Computed values

Ge₇Sn₅ (space group P3m1, #156), gallium-on-germanium substitution (site 1 of 7), substitution level 1/21 by LDA (remark: doubtful: it includes the strain energy of another functional's geometry) -> ΔE_sub 0.0 eV
Pt2Cu3 (space group P42/m) by r²SCAN+SOC -> ΔEf -0.1 eV/atom
Be2Hf (space group P6/mmm), (11-20) surface, 3.8 Å film by PBEsol -> density of states within about 0.2 eV of the Fermi energy 1.125 states/eV per atom
alpha-MnMoO₄, cobalt-on-manganese substitution (site 2 of 2), substitution level 1/4 by r²SCAN+rVV10 (remark: not the ground state) -> total spin moment ms of the cell 18 Bohr magnetons, max. atomic spin moment ms 4.230 Bohr magnetons
BaGe₃Sr (space group Cmcm, #63) by PBEsol -> calculated band-gap energy 0.0 eV
CdSe₂TeZn₂ (space group Cm, #8), neutral missing selenium atom (next to 1 Cd and 3 Zn), 36-site supercell by HSE06 -> calculated largest spacing between adjacent energy levels near the Fermi level 1.969 eV, calculated E_gap (HOMO-LUMO) 1.969 eV
4H-Ge, substitutional tellurium atom (site 2 of 2), substitution level 1/72 by MACE-MPA-0 (machine-learned potential) -> ΔE_sub 0.9 eV
La5Rh2Au (space group Fmmm), neutral Au-on-La antisite (site 1 of 3), 32-atom cell by r2SCAN -> average outward displacement of the defect's nearest neighbors 0.071 Å, largest host-atom relaxation distance 0.267 Å
Al₆SrZn₂ (space group P4/mmm, #123) by MS-PBEl (remark: doubtful) -> density of states within about 0.4 eV of the Fermi energy 0.405 states/eV per atom
Mg₂Si (space group P6̄2m, #189), neutral magnesium on the silicon site (site 1 of 2), 54-site supercell, μ_Mg at the Mg-rich limit by PET-MAD-S 1.6 (machine-learned potential) -> formation energy 2.1 eV
Se₆TaZr₂ (space group P1̄, #2), bromine-on-selenium substitution (next to 2 Ta and 1 Zr), substitution level 1/24 by SOGGA11 -> density of states within about 0.4 eV of the Fermi energy 0.306 states/eV per atom
ScTi₂Zn₆ (space group P6/mmm, #191) by PBEsol -> lowest zone-center optical phonon frequency (negative if imaginary) 95.82 cm^-1
InNbS₂(112̄0) surface (space group P6̄m2, #187), 9.8 Å thick by r2SCAN -> nearest-neighbor distance averaged over all atoms 2.530 Å, film thickness t from the outermost nuclear positions 8.570 Å, minimum interatomic distance 2.368 Å
CuMg₆Pd₂(112̄0) surface (space group P3̄m1, #164), 4.6 Å thick by r2SCAN -> calculated band-gap energy 0.0 eV
AgCrS₄Ti (space group I2₁2₁2₁, #24), neutral missing silver atom, vs. pure elements, 28 atoms/cell by PBEsol -> formation energy 0.6 eV
BiO₈SbSc₂ (space group Cmmm, #65) by SevenNet-l3i5 (machine-learned potential) -> ΔEf -2.1 eV/atom
N₃Sc₂Ti (space group I4/mmm, #139) by HSE06 -> density of states within about 0.4 eV of the Fermi energy 0.184 states/eV per atom
S₂Si, (010)-oriented film, thickness ≈ 12 Å by PBEsol -> calculated minimum direct energy gap 2.552 eV
Al₄CoIrNi₂ (space group I4mm, #107) by r2SCAN -> density of states within about 0.2 eV of the Fermi energy 0.530 states/eV per atom
NbS (space group P3m1, #156), silver-on-niobium substitution, substitution level 1/18 by AM05 -> density of states within about 0.4 eV of the Fermi energy 0.569 states/eV per atom
AuInTe₂ (space group Pccm, #49), free-standing 2D crystal, 2 monolayers by LDA -> E_vac − E_VBM 5.5 eV
Mg₂Se₃TeZn₂(010) surface (space group Cm, #8), 6.3 Å thick by r²SCAN+D3(BJ) -> E_surf 0.6 J/m^2
Ge₂N₃P (space group P2₁, #4) by TASK -> hole effective mass mh* harmonically averaged over directions 0.558 mₑ
Ga₃Ni₄Pd (space group P4/mmm, #123) by PBEsol -> density of states within about 0.4 eV of the Fermi energy 0.433 states/eV per atom